Simulation summary

formula; space group; case; method; remark; ionisation energy [eV]
BaAg2S2; P-3m1; (10-11) surface, ending in Ag over S, from the bulk band edges; r²SCAN; -; 4.3
cubic LiCa4B3N6(100) surface; Im-3m; outermost layer half a plane of Ca, subsurface N, from the bulk band edges; HSE06; -; 2.7
monoclinic Hg2SnS2Br2(100) surface; P21/c; outermost layer Br, subsurface Hg, from the bulk band edges; HSE06; -; 6.4
orthorhombic Pr4N2Te3(001) surface; Pnma; outermost layer Te, subsurface Pr, from the bulk band edges; HSE06; 4f levels left out; 4.4
triclinic Sc(NH3)Br3(010) surface; P-1; outermost layer Br, subsurface Br, from the bulk band edges; r2SCAN+rVV10; -; 7.4
monoclinic NaLa2IrO6(001) surface; P21/c; outermost layer 0.5 O (out of 2 O), subsurface LaO, LaO, 2 O, NaIr, 2 O, LaO, LaO, 2 O and NaIr, from the bulk band edges; HSE06; -; 5.2
orthorhombic BaLa2S4(102) surface; Pnma; outermost layer BaS, subsurface Ba, from the bulk band edges; HSE06; -; 5.2
orthorhombic Cs3HgBr5(001) surface; Pnma; outermost layer Br, subsurface Cs, from the bulk band edges; HSE06; -; 6.6
monoclinic LiLa2SbO6(011) surface; P21/c; outermost layer half a plane of Li, subsurface O, from the bulk band edges; HSE06; -; 6.1
monoclinic Cu2SiTe3(010) surface; Cc; outermost layer half a plane of Cu2Te2, subsurface CuSiTe2, from the bulk band edges; HSE06; -; 4.8
triclinic C9H7BrCuN3O2(111) surface; P-1; outermost layer OH2 (out of C4O2H4), subsurface C4OH2 (out of C4O2H4) and CuC4N2H, from the bulk band edges; r2SCAN+rVV10; -; 4.5
rhombohedral MgPdF6(01-12) surface; R-3; outermost layer F, subsurface 2 F, from the bulk band edges; HSE06; -; 11.1